Simulation summary

formula & symmetry & method & result \\
\hline
Bi$_{3}$O$_{2}$(AsO$_{4}$)$_{2}$ & No. 2 & DFT-r2SCAN & average Bi Bader charge 2.12 e; average As Bader charge 2.82 e; average O Bader charge -1.20 e \\
C$_{30}$H$_{20}$Co$_{2}$N$_{6}$O$_{8}$ & No. 2 & r2SCAN+rVV10 & average Co Bader charge 1.44 e; average C Bader charge 0.44 e; average O Bader charge -1.26 e; average N Bader charge -1.30 e; average H Bader charge 0.08 e \\
Ca5Ag2Au2 & Cmce & DFT-r2SCAN & average Ca Bader charge 1.35 e; average Ag Bader charge -1.62 e; average Au Bader charge -1.75 e \\
ordered Mg$_{0.625}$Hg$_{0.375}$ & No. 193 & DFT-r2SCAN & average Mg Bader charge 1.49 e; average Hg Bader charge -2.49 e \\
LaYbSn & I4/mmm & DFT-r2SCAN & average La Bader charge 1.33 e; average Yb Bader charge 0.77 e; average Sn Bader charge -2.09 e \\
Ba$_{2}$Au$_{3}$In$_{4}$Bi & No. 115 & DFT-r2SCAN & average Ba Bader charge 1.31 e; average Au Bader charge -1.11 e; average In Bader charge 0.27 e; average Bi Bader charge -0.38 e \\
Hf$_{4}$MoS & No. 12 & DFT-r2SCAN & average Hf Bader charge 0.86 e; average Mo Bader charge -1.70 e; average S Bader charge -1.73 e \\
Y$_{3}$IrPdAl$_{2}$Sn$_{2}$ & No. 38 & DFT-r2SCAN & average Y Bader charge 1.64 e; average Ir Bader charge -3.20 e; average Pd Bader charge -1.05 e; average Al Bader charge 1.35 e; average Sn Bader charge -1.69 e \\
Ni2RhGa3 & P4/mmm & DFT-r2SCAN & average Ni Bader charge -0.34 e; average Rh Bader charge -0.68 e; average Ga Bader charge 0.45 e \\
CsCdNpI$_{6}$ & No. 5 & r2SCAN+U & average Cs Bader charge 0.86 e; average Cd Bader charge 0.94 e; average Np Bader charge 1.87 e; average I Bader charge -0.61 e \\
C$_{13}$H$_{10}$Cl$_{5}$NO & No. 2 & r2SCAN+rVV10 & average C Bader charge 0.19 e; average H Bader charge 0.11 e; average O Bader charge -1.23 e; average N Bader charge -1.34 e; average Cl Bader charge -0.19 e \\
RbCuZrSe$_{2}$S & No. 63 & DFT-r2SCAN & average Rb Bader charge 0.82 e; average Cu Bader charge 0.40 e; average Zr Bader charge 2.08 e; average Se Bader charge -1.08 e; average S Bader charge -1.15 e \\
Eu2Co2O2SeS & P3m1 & DFT-r2SCAN & average Eu Bader charge 1.67 e; average Co Bader charge 0.83 e; average O Bader charge -1.34 e; average Se Bader charge -1.10 e; average S Bader charge -1.22 e \\
Mg8In2Sn & C2/m & DFT-r2SCAN & average Mg Bader charge 1.05 e; average In Bader charge -2.53 e; average Sn Bader charge -3.29 e \\
Sr2NiAu & Amm2 & DFT-r2SCAN & average Sr Bader charge 1.28 e; average Ni Bader charge -1.04 e; average Au Bader charge -1.52 e \\
AgUBr$_{5}$ & No. 15 & r2SCAN+rVV10 & average Ag Bader charge 0.49 e; average U Bader charge 2.19 e; average Br Bader charge -0.54 e \\
SrCr$_{2}$O$_{4}$ & No. 11 & r2SCAN+U & average Sr Bader charge 1.59 e; average Cr Bader charge 1.84 e; average O Bader charge -1.32 e \\
NiRhGe$_{2}$ & No. 26 & DFT-r2SCAN & average Ni Bader charge -0.13 e; average Rh Bader charge -0.44 e; average Ge Bader charge 0.29 e \\
C8H8Cu2N8 & P21/c & r2SCAN+rVV10 & average Cu Bader charge 0.76 e; average C Bader charge 0.80 e; average N Bader charge -1.12 e; average H Bader charge 0.13 e \\
Ti$_{2}$V$_{4}$C$_{3}$P$_{3}$ & No. 15 & DFT-r2SCAN & average Ti Bader charge 1.61 e; average V Bader charge 1.40 e; average C Bader charge -1.79 e; average P Bader charge -1.15 e \\
La$_{3}$In$_{4}$Ge & No. 140 & DFT-r2SCAN & average La Bader charge 1.39 e; average In Bader charge -0.70 e; average Ge Bader charge -1.37 e \\
MnPd$_{12}$Bi$_{3}$ & No. 123 & DFT-r2SCAN & average Mn Bader charge 0.95 e; average Pd Bader charge -0.25 e; average Bi Bader charge 0.69 e \\
Lu$_{2}$Co$_{2}$O$_{7}$ & No. 88 & r2SCAN+U & average Lu Bader charge 2.23 e; average Co Bader charge 1.71 e; average O Bader charge -1.13 e \\
Sc2CoRh & P4/mmm & DFT-r2SCAN & average Sc Bader charge 1.50 e; average Co Bader charge -1.21 e; average Rh Bader charge -1.79 e \\
Fr$_{2}$AgAmCl$_{6}$ & No. 225 & r2SCAN+rVV10 & average Fr Bader charge 0.89 e; average Ag Bader charge 0.66 e; average Am Bader charge 1.96 e; average Cl Bader charge -0.73 e \\
Nb$_{2}$NiS$_{6}$ & No. 12 & r2SCAN+rVV10 & average Ni Bader charge 0.50 e; average Nb Bader charge 1.94 e; average S Bader charge -0.73 e \\
PbBi2Nb2O9 & Cmc21 & DFT-r2SCAN & average Pb Bader charge 1.45 e; average Bi Bader charge 1.98 e; average Nb Bader charge 2.85 e; average O Bader charge -1.24 e \\
RbHIF$_{7}$ & No. 2 & DFT-r2SCAN & average Rb Bader charge 0.94 e; average H Bader charge 0.74 e; average I Bader charge 3.19 e; average F Bader charge -0.70 e \\
LaPd$_{2}$Au$_{2}$Zn & No. 65 & DFT-r2SCAN & average La Bader charge 1.71 e; average Pd Bader charge -0.41 e; average Au Bader charge -0.65 e; average Zn Bader charge 0.41 e \\
Zr$_{3}$NiAu$_{2}$Zn$_{3}$ & No. 189 & DFT-r2SCAN & average Zr Bader charge 1.68 e; average Ni Bader charge -0.95 e; average Au Bader charge -1.83 e; average Zn Bader charge -0.15 e \\
CsKFeCl$_{4}$ & No. 4 & r2SCAN+U+rVV10 & average Cs Bader charge 0.88 e; average K Bader charge 0.86 e; average Fe Bader charge 1.28 e; average Cl Bader charge -0.76 e \\
Tl$_{8}$SeI$_{3}$Cl$_{3}$ & No. 166 & r2SCAN+rVV10 & average Tl Bader charge 0.61 e; average Se Bader charge -0.93 e; average I Bader charge -0.59 e; average Cl Bader charge -0.73 e \\